formula & symmetry & case & functional & remark & result \\
\hline
trigonal In2Ga2AsSb3(11-20) slab & P3m1 & 11.0 Å film & SCAN+rVV10 & - & electron affinity (EA) 4.1 eV \\
orthorhombic HfNiSi3(100) slab & Cmmm & 3.9 Å film & vdW-DF2 & doubtful: it includes the strain energy of another functional's geometry & surface energy per unit area 0.9 J m-2 \\
Rb4AuBr3 & Cmmm & neutral O interstitial, 32-atom cell & r2SCAN+rVV10 & - & calculated largest energy gap near the Fermi level 1.934 eV; calculated energy gap between occupied and unoccupied states 1.934 eV \\
Ba2LaFeO6 & Fm-3m & K substituting for Ba, 1 in 8 & DFT-HSE06 & not the ground state & calculated largest energy gap near the Fermi level 1.827 eV; calculated energy gap between occupied and unoccupied states 0.000 eV; total spin magnetic moment of the cell 13 μ_B; largest local spin magnetic moment μ_spin 2.849 μ_B \\
orthorhombic Sr8Cu7Pd & Amm2 & close pair & r2SCAN+SOC & - & DOS near E_F (about ±0.4 eV) 0.567 states/eV per atom \\
LiAg2SbS4 & I-4 & neutral Ag-on-Sb antisite, 32-atom cell, from the pure elements & DFT-HSE06 & doubtful: it includes the strain energy of another functional's geometry & formation energy 4.8 eV \\
BaCaAu2As2 & P-3m1 & neutral Ba interstitial, 24-atom cell & HISS+SOC & doubtful: a label or description may not fit the structure that was computed & calculated largest energy gap near the Fermi level 0.655 eV; calculated energy gap between occupied and unoccupied states 0.655 eV \\
Hf2TiSnS8 & P3m1 & neutral S vacancy (site 4 of 8), 36-atom cell & DFT-PBEsol & doubtful: the moment doesn't fit the electron count, so bands are partly filled on this k-mesh & total spin magnetic moment of the cell 1.805 μ_B; largest local spin magnetic moment μ_spin 0.686 μ_B \\
6R-TaSe2 & - & point defect Bi_Se (site 1 of 4), 1 in 16 & HSE06+D3(BJ) & doubtful: the cells may differ in a second way, such as a distortion that only some of them made, so their differences needn't come from the stated change & DOS near E_F (about ±0.4 eV) 0.389 states/eV per atom \\
monoclinic ZrPd6Au2 & C2/m & - & HISS & - & calculated band gap 0.0 eV \\
MoPt2-type WPt2 & - & point defect Si_W, 1 in 9 & DFT-HSE06 & doubtful: it includes the strain energy of another functional's geometry & substitutional energy 0.4 eV \\
monoclinic Ba2LaTaO6 & C2/m & point defect Ag_Ta, 1 in 4 & DFT-HSE06 & - & calculated energy gap between occupied and unoccupied states 2.086 eV \\
monoclinic AuAsTe(010) slab & Cm & 4.0 Å film & mBEEF & doubtful: it includes the strain energy of another functional's geometry & surface energy per unit area 0.2 J m-2 \\
trigonal Y3Sb2Se(11-20) slab & P-3m1 & 4.2 Å film & HISS+SOC & - & DOS near E_F (about ±0.2 eV) 0.470 states/eV per atom \\
monoclinic SrCa2Ag9 & C2/m & point defect Ca_i⁰, 36-atom cell, from the pure elements & OFR2 & doubtful: it includes the strain energy of another functional's geometry & formation energy 1.7 eV \\
monoclinic V2Te3 & C2/m & freestanding sheet, 1 layer & r2SCAN+D3(BJ) & - & cleavage energy E_cl 0.4 J m-2 \\